1. CaMg$_{2}$Ti$_{2}$O$_{7}$ (Cmc2$_{1}$): r2SCAN bulk modulus 170 GPa